Simulation summary

crystal, symmetry, system, theory, remark, result
HfZrO4, "P-1, triclinic", "Ta interstitial defect, chemically ordered alloy", HSE06, -, distance between Ta and its nearest neighbor O in the +5 charge state 1.89 angstrom; distance between Ta and its nearest neighbor O in the +4 charge state 1.95 angstrom; distance between Ta and its nearest neighbor O in the +3 charge state 2.02 angstrom; distance between Ta and its nearest neighbor O in the +2 charge state 2.07 angstrom; distance between Ta and its nearest neighbor O in the +1 charge state 2.07 angstrom
"CH3CHNCH3 adsorbate on IrSi(011) with Si termination, indexed with axes b < a < c", -, -, detailed balance with unit sticking on rev-vdW-DF2, this method missed its lab check on binding energies, base-10 logarithm of the desorption rate constant in s⁻¹ at 200 °C 0.1; base-10 logarithm of the desorption rate constant in s⁻¹ at 300 °C 3.0; base-10 logarithm of the desorption rate constant in s⁻¹ at 400 °C 5.1
bare W(110) slab, -, "reaction MoOF4 → MoF4* + O* at a full inhibitor layer of acetic acid (bound by AcOH → C2H3O2* + ½ H2; 7.4 per nm²), in-plane cell area 1.48 nm², pressure of the gas 10 Pa", transition-state theory on optB88-vdW//r2SCAN+rVV10, "not checked against measurements; each molecule is taken to wait as the bound ion; from a constrained structure, not a true saddle; the adsorbed precursor is ionized, so this holds only at about one per cell; the inhibitors move aside, over an unknown barrier; the product can fall back, so it assumes a further step that takes 1 s; with estimated vibrations", "log10 of the net rate per site in s⁻¹ at 250 °C, ignoring competing reactions -16.0; log10 of the net rate per site in s⁻¹ at 400 °C, ignoring competing reactions -12.2; log10 of the net rate per site in s⁻¹ at 550 °C, ignoring competing reactions -10.2"
single interstitial Na atom in a-La2O3, -, "q = +1, cell-to-cell mean", r2SCAN+rVV10 on r2SCAN geometries, not checked against measurements; a learned potential made the glass; a lower path may be missing, migration barrier over 10 Å from the lowest-energy site 2.74 eV
TiO2 in the rutile structure, -, "coherent (101) epilayer on MoO2 substrate, SG P1, ideal rutile crystal axes", LDA, not checked against measurements; undoped rutile TiO2 comes out much too soft, polar displacement parallel to a averaged over titanium sites 0.000 angstrom; avg. Ti polar shift ∥ b 0.001 angstrom; average polar displacement of Ti along c 0.003 angstrom; formal-charge ionic polarization 0.6 μC/cm²
amorphous In-Ga-Zn oxide (In:Ga:Zn = 3:1:2), -, "Zn atom (bonded to 4 O; 2.99 Å from the defect) at interstitial H (charge -1; as a hydroxyl; nearest metals Zn at 2.3 Å, Zn at 2.5 Å, In at 2.8 Å, In at 2.8 Å and Zn at 2.9 Å)", LAK on r2SCAN geometries, "such values missed their lab check; a learned potential made the glass; it may ionize in a larger cell; metals trap two of the electrons, and in HSE06 such forms are almost never as stable as charge +1", QCC C_Q for Zn-67 -9.5 MHz
α-cristobalite SiO2(101) with 4.9 Si-H per nm², -, "etch step (*O)3SiH + HF(g) → (*O)3SiF + H2(g) (HF replacing H), 1.63 nm² surface cell", RPBE//r2SCAN+rVV10, r2SCAN+rVV10 missed its lab check on barriers, barrier height ΔE‡ above the adsorbed pre-reaction complex 1.57 eV; relative TS energy (separated reactants = 0) 1.53 eV; activation energy of the reverse reaction starting from the adsorbed products 2.73 eV
the reaction CoHCl* → CoCl* + H* on Co(0001), -, -, optB88-vdW//rev-vdW-DF2, the same calculation in rev-vdW-DF2 missed its lab check, forward activation barrier from the adsorbed reactant 0.21 eV
CH2CHCH2 adsorbed on CoSi(100) exposing both Co and Si atoms, -, -, r2SCAN+rVV10//rev-vdW-DF2, the same calculation in rev-vdW-DF2 missed its lab check; the slab's lower magnetic state isn't used, formation energy relative to CH4(g) and H2(g) 2.02 eV
the reaction Al(CH3CH(CH2)CH3)Br2* → AlBr2* + CH3CH(CH2)CH3* on Al-terminated γ-TiAl(110), -, -, RPBE//rev-vdW-DF2, this method puts whole depositions too far uphill, ΔE_rxn (species adsorbed separately) 0.06 eV
"Si(100)-(2×1), with one H on each dimer atom", -, "O atom (in C7H7O; bonded to C, and to Si of the surface) of reacted benzaldehyde (turned into C7H7O (with H from the slab, on Si)), coverage 0.85 per nm²", PBEsol ΔSCF on r2SCAN+rVV10 geometries, not checked against measurements; other products may be lower, core-level O 1s binding-energy shift (relative to O bonded to C in gaseous benzaldehyde) -1.13 eV
bond cleavage in Mo(NH)Cl* yielding Mo(NH)* and Cl* on the Mo/N-terminated (001) facet of β-phase Mo2N, -, -, harmonic transition-state theory on r2SCAN+rVV10//rev-vdW-DF2, the same calculation in rev-vdW-DF2 missed its lab check on barriers, log10 of the rate constant of the forward reaction in s⁻¹ at 200 °C 2.5; log10 of the rate constant of the forward reaction in s⁻¹ at 300 °C 4.2; log10 of the rate constant of the forward reaction in s⁻¹ at 400 °C 5.4
amorphous In2O3, -, "O atom (neighbours In at 2.06 Å (which has 5 O), In at 2.26 Å (6 O), In at 2.33 Å (6 O), In at 2.37 Å (6 O)), defect-free, quenched sample 3", r²SCAN, not checked against measurements; a learned potential made the glass, initial-state O 1s core-level binding energy shift relative to the O average in the defect-free film 0.09 eV
InGaZnO4, "P2/m, monoclinic", "Hf atom occupying an In lattice site next to a Hf atom occupying an In lattice site, Ga and Zn ordered in rows, charge +2, on the In site with 6 O at 2.17 to 2.23 Å, atom: O with 1 Zn at 2.08 Å, 2 Hf at 2.09 to 2.18 Å and 1 In at 2.19 Å, 2.1 Å from the defect", PBEsol ΔSCF on r2SCAN geometries, such values missed their lab check, O 1s BE shift referenced to the same crystallographic site in the pristine host 0.69 eV; ΔEB(O 1s) relative to the perfect-crystal O site average 0.45 eV
gaseous Al(CH3)2Cl, -, 10 Pa in 100 Pa of N2, unimolecular rate theory on ωB97M(2)//PBE0-D3(BJ), the same calculation in ωB97M-V missed its lab check on main-group rates; faster routes may be missing, "log₁₀ k_uni,tot (s⁻¹), upper bound for one-step decomposition at T = 100 °C -33.4; log₁₀ k_uni,tot (s⁻¹), upper bound for one-step decomposition at T = 200 °C -21.3; log₁₀ k_uni,tot (s⁻¹), upper bound for one-step decomposition at T = 300 °C -14.4; log₁₀ k_uni,tot (s⁻¹), upper bound for one-step decomposition at T = 400 °C -9.6; lower bound on the temperature at which the total one-step unimolecular decomposition rate reaches 0.01 s⁻¹ 665 °C"
aqueous cleavage of the Si-C bond of Si(OH)3-CH2SiH3 (a cluster model of SiC or SiCO) by F⁻ with NH4⁺, -, "with 3 extra water molecules treated explicitly, 1 mol L⁻¹ preassembled etchant, via an associative pathway", r2SCAN-D4/SMD//B3LYP-D4, this method missed its lab check, Gibbs energy of activation at 25 °C taken as the largest increase from the reactants or any preceding minimum 127.8 kJ/mol; per-bond log10 TST rate (rate in s⁻¹) for 1 M preassociated etchant at T = 25 °C -9.6